| Crystal | Symmetry | Functional | Remark | Result |
|---|---|---|---|---|
| Rb2CeYSe4 (rubidium cerium yttrium selenide) | P2/m, No. 10 | r²SCAN+rVV10 shifted to the HSE06 gap | - | refractive index n (λ → ∞) 2.08; electronic dielectric constant 4.33; index of refraction n for 589 nm light 2.15; long-wavelength birefringence 0.089; birefringence Δn at 589 nm 0.106; Abbe no. 21 |
| Sr4O3F2 | C2/m, No. 12 | r²SCAN | - | r2SCAN band gap before spin-orbit correction 3.83 eV |
| Hg2CdF6 | P42/mnm | HSE06 | - | theoretical direct band gap 2.87 eV; theoretical SOC-corrected band gap 2.74 eV; theoretical smallest same-k valence-to-conduction gap with SOC 2.74 eV |
| Ba2RhPd3Sb4 | P-4m2 | r²SCAN | - | average Bader volume per Ba atom 25.8 Å3; average Bader volume per Rh atom 22.2 Å3; average Bader volume per Pd atom 22.2 Å3; average Bader volume per Sb atom 25.7 Å3 |
| Sr2CaIrO6 (strontium calcium iridium oxide) | I4/m, No. 87 | r²SCAN | - | average partial charge on strontium by Bader partitioning 1.64 e; average partial charge on calcium by Bader partitioning 1.56 e; average partial charge on iridium by Bader partitioning 2.31 e; average partial charge on oxygen by Bader partitioning -1.19 e |
| CaAg2Ge (calcium silver germanide) | Cmc21, No. 36 | r²SCAN | - | unscreened plasma energy of the conduction electrons 3.22 eV; smallest principal value of unscreened ħω_p 3.06 eV; lowest plasmon excitation energy 11.80 eV; −ε1/ε2 at 633 nm 0.04; solar energy absorption of an opaque layer 46 %; luminous transmittance of a 10 nm thick film 22 % |
| CsNdS2 | P63/mmc | HSE06 | 4f levels left out | theoretical energy band gap 3.07 eV |
| BiInTaO6 | P42nm | r²SCAN | - | ε″ (interband, 0.5 eV) 5.8; ε″ (interband, 0.75 eV) 0.21; ε″ (interband, 1 eV) 0.00; ε″ (interband, 1.25 eV) 0.07; ε″ (interband, 1.5 eV) 0.37; ε″ (interband, 2 eV) 3.1 |